With DFT-r2SCAN, we obtain for Ir6Sn5B2 (P-62m) an a-axis CTE at 300 K of 11.2 ×10⁻⁶ K⁻¹, an α_b (300 K) of 11.2 ×10⁻⁶ K⁻¹ and an α_c(300 K) of 3.8 ×10⁻⁶ K⁻¹.